Calculated properties

We ran DFT (r2SCAN) on trigonal MgZr₂Rh₃ (space group P3̄m1) and found that its net magnetic moment is 0.00 μB per atom.